{"formula": "K4P2PdS8", "sg": "P-1", "xc": "evGW0@PBEsol", "calculated electronic band gap [eV]": 3.7}
{"formula": "calcium platinum oxide Ca2PtO4", "sg": "Cmmm", "xc": "DFT (PBEsol)", "calculated electronic band gap [eV]": 1.2}
{"formula": "InAu2Bi", "sg": "Pm", "case": "at 2 GPa", "xc": "hybrid DFT (HSE06)", "remark": "doubtful: it relaxed to a cell whose proportions differ from the given one's by over 8%", "calculated electronic band gap [eV]": 0.0}
{"formula": "strontium ruthenium mercury hydride SrRuHgH6", "sg": "R3m", "xc": "PBE0", "calculated electronic band gap [eV]": 4.0}
{"formula": "intermetallic Zr2NbNi2", "sg": "Immm", "xc": "DFT-LDA", "calculated electronic band gap [eV]": 0.0}
{"formula": "Sr2Ni3AuZn4", "sg": "Amm2", "xc": "r2SCAN+rVV10", "calculated electronic band gap [eV]": 0.0}
{"formula": "As2Ga4InP3", "sg": "I-4m2", "xc": "B1WC", "calculated electronic band gap [eV]": 1.6}
{"formula": "diindium trioxide", "sg": "C2/m", "xc": "AM05", "calculated electronic band gap [eV]": 0.4, "observed": "In2O3 (bixbyite): band gap 2.9 eV (direct, dipole-forbidden)"}
{"formula": "HgZn5S3Se3", "sg": "P3m1", "xc": "DFT-LDA", "calculated electronic band gap [eV]": 0.8}
{"formula": "SrZrO3", "sg": "Pnma", "case": "+1% biaxial strain in the (001) plane", "xc": "DFT (PBEsol)", "calculated electronic band gap [eV]": 3.7}
{"formula": "intermetallic Sc3ZrCu2", "sg": "P4/mmm", "xc": "hybrid DFT (HSE06)", "calculated electronic band gap [eV]": 0.0}
{"formula": "Ba4HfGe3O12", "sg": "P4/mmm", "xc": "DFT (PBEsol)", "calculated electronic band gap [eV]": 1.6}
{"formula": "InCu2Bi", "sg": "Pmmn", "xc": "N12", "calculated electronic band gap [eV]": 0.0}
{"formula": "sodium aluminum hydride NaAlH2", "sg": "Cmcm", "xc": "hybrid DFT (HSE06)", "calculated electronic band gap [eV]": 1.3}
{"formula": "calcium dichloride", "sg": "Fm-3m", "xc": "DSH", "calculated electronic band gap [eV]": 8.0, "observed": "CaCl2 (Pnnm): band gap 10.5 eV (single crystal, XPS and quantum yield)"}
{"formula": "Al5As5GaSb", "sg": "P3m1", "xc": "hybrid DFT (HSE06)", "calculated electronic band gap [eV]": 0.9}
{"formula": "AsGa4PSb2", "sg": "I-4", "case": "+1% uniaxial strain along [100]", "xc": "DFT (PBEsol)", "calculated electronic band gap [eV]": 0.4}
{"formula": "FK2RbTe", "sg": "P4/mmm", "xc": "SCAN", "calculated electronic band gap [eV]": 2.8}
{"formula": "HSSeY", "sg": "Pm", "xc": "HSE06+D3", "calculated electronic band gap [eV]": 2.8}
{"formula": "ZrWSn2Se3S5", "sg": "P1", "xc": "hybrid DFT (HSE06)", "calculated electronic band gap [eV]": 0.0}
{"formula": "intermetallic Ta2CrFe", "sg": "Fm-3m", "case": "+3% biaxial strain in the (001) plane", "xc": "DFT (PBEsol)", "calculated electronic band gap [eV]": 0.0}
{"formula": "intermetallic Ta5Nb3Pt2", "sg": "Amm2", "xc": "hybrid DFT (HSE06)", "calculated electronic band gap [eV]": 0.0}
{"formula": "Cu2Ga2SSeTe2", "sg": "C2", "xc": "hybrid DFT (HSE06)", "calculated electronic band gap [eV]": 1.3}
{"formula": "C4Si3Ti", "sg": "P-4m2", "xc": "GFN1-xTB (tight binding)", "calculated electronic band gap [eV]": 0.8}
{"formula": "AlGaIn2P3Sb", "sg": "Cm", "xc": "OFR2", "calculated electronic band gap [eV]": 0.4}
{"formula": "Ga2BAlN3P", "sg": "Pm", "xc": "DD-r2SCANH+SOC", "calculated electronic band gap [eV]": 2.2}
{"formula": "AsNTi2", "sg": "P63/mmc", "xc": "hybrid DFT (HSE06)", "calculated electronic band gap [eV]": 0.0}
{"formula": "magnesium cadmium oxide Mg4CdO5", "sg": "I4/m", "xc": "WC", "calculated electronic band gap [eV]": 2.4}
{"formula": "ScIn3Ga2N6", "sg": "P3m1", "xc": "DFT (r2SCAN)", "calculated electronic band gap [eV]": 1.0}
{"formula": "intermetallic TiNi2Al", "sg": "P63/mmc", "xc": "hybrid DFT (HSE06)", "calculated electronic band gap [eV]": 0.0, "observed": "TiNi2Al (Heusler, Fm-3m): band gap 0 eV (a metal, no gap)"}
{"formula": "As4GeHgMgSi", "sg": "I-4", "xc": "r2SCAN+D3(BJ)", "calculated electronic band gap [eV]": 0.8}
{"formula": "calcium zirconium sulfide Ca6ZrS8", "sg": "Fm-3m", "xc": "hybrid DFT (HSE06)", "calculated electronic band gap [eV]": 3.1}